Simulation summary

[PET-OMAD, Reuss's bound at 300 K, on a structure that the potential relaxed and DFT didn't] L12 scandium trialuminide: bulk modulus = 75 GPa; vs observed: bulk modulus = 99 GPa (L1_2, 298 K)
[r²SCAN0] LaNiO2 in P4/mmm: spin moment of Ni = 1.39 μB